Simulation summary

formula	system	functional	remark	acid ionization constant (pK_a) at 25 °C
the aqueous equilibrium [MoO3F(H2O)2]⁻ ⇌ [MoO3F(OH)(H2O)]²⁻ + H⁺	-	r2SCAN-D4/SMD//B3LYP-D4 with 12 explicit outer waters	the same calculation in ωB97M-V/SMD missed its lab check; the method's mean absolute error on like measurements is 2.6 log units	7.3
dissociation of C4H7NO4 into H⁺ and C4H6NO4⁻ in aqueous solution	ligand, in any protonation state: L-aspartate	LC-ωPBE-D3(BJ)/SMD//B3LYP-D4 with no outer waters and a literature proton hydration energy	the same calculation in ωB97M-V/SMD missed its lab check; the method's mean absolute error on like measurements is 3.8 log units	7.8
the aqueous equilibrium [BaF(H2O)7]⁺ + H2O ⇌ [BaF(OH)(H2O)7] + H⁺	-	PBE0-D3(BJ)/SMD//B3LYP-D4 with no outer waters and a literature proton hydration energy	the same calculation in ωB97M-V/SMD missed its lab check; the method's mean absolute error on like measurements is 4.1 log units	20.9
ionization of [Al(NO3)(H2O)5]²⁺ in water to H⁺ and the conjugate base [Al(NO3)(OH)(H2O)4]⁺	ligand, in any protonation state: nitrate	DLPNO-CCSD(T)/CBS//B3LYP-D4 plus ωB97M-V/SMD solvation with no outer waters and a literature proton hydration energy	the same calculation in ωB97M-V/SMD missed its lab check; the method's mean absolute error on like measurements is 4.4 log units	0.1